Calculated properties

ZnTe (space group P42/mnm), +4.5% shear strain between [110] and [001]
functional: PET-OMat-S (machine-learned potential)
strain-induced change in total energy: 3.553 meV/atom
shearing stress (τ): 0.807 GPa

Co2WSi3 (space group P-4m2, no. 115), biaxial ε∥ = +0.8%, (001) plane
functional: GGA-PBEsol
strain-induced change in total energy: 1.953 meV/atom
half-trace of the in-plane stress tensor (compression negative): 2.985 GPa

Ti3VN4 (space group Cmmm, no. 65), -2.25% biaxial strain parallel to (001), zero out-of-plane strain
functional: GFN1-xTB (tight binding)
strain-induced change in total energy: 13.06 meV/atom
half-trace of the in-plane stress tensor (compression negative): -12.45 GPa

δ-WN (space group P-6m2), +6.75% shear strain between [0001] and [1-100]
functional: CHGNet 0.3.0 (machine-learned potential)
strain-induced change in total energy: 8.842 meV/atom
shearing stress (τ): 3.070 GPa

ZrIr2Si (space group Cmcm, no. 63), biaxial ε∥ = -0.75%, (010) plane
functional: PET-OMat-S (machine-learned potential)
strain-induced change in total energy: 2.116 meV/atom
half-trace of the in-plane stress tensor (compression negative): -2.945 GPa

Ta4VMn5 (space group P4/mmm, no. 123), biaxial ε∥ = +1%, (001) plane
functional: PET-OMat-S (machine-learned potential)
strain-induced change in total energy: 4.041 meV/atom
half-trace of the in-plane stress tensor (compression negative): 4.604 GPa

Zr5TaGe4 (space group P4/m, no. 83), biaxial ε∥ = -1%, (001) plane
functional: r2SCAN meta-GGA
strain-induced change in total energy: 3.573 meV/atom
half-trace of the in-plane stress tensor (compression negative): -2.955 GPa

ordered Cd0.4Zn0.6S0.6Se0.4 (space group R3m, no. 160), +2.4% strain applied along the [0001] axis
functional: GGA-PBEsol
strain-induced change in total energy: 3.634 meV/atom
uniaxial stress σ (positive in tension): 2.258 GPa

BaGa4O7 (space group Pmn2_1, no. 31), biaxial ε∥ = +1%, (001) plane
functional: SevenNet-l3i5 (machine-learned potential)
strain-induced change in total energy: 0.827 meV/atom
half-trace of the in-plane stress tensor (compression negative): 0.871 GPa

GeSc2S2Te2 (space group Imm2, no. 44), +1.5% strain applied along the [010] axis
functional: GGA-PBEsol
strain-induced change in total energy: 2.375 meV/atom
uniaxial stress σ (positive in tension): 2.052 GPa

Sn4Se3Te (space group Cmmm), +2.4% biaxial strain in the (010) plane
functional: PET-OMat-S (machine-learned potential)
strain-induced change in total energy: 11.77 meV/atom
half-trace of the in-plane stress tensor (compression negative): 2.536 GPa

scheelite-type CaMoO4 (space group I41/a), +2.25% shear strain between [110] and [001]
functional: GGA-PBEsol
strain-induced change in total energy: 0.667 meV/atom
shearing stress (τ): 0.742 GPa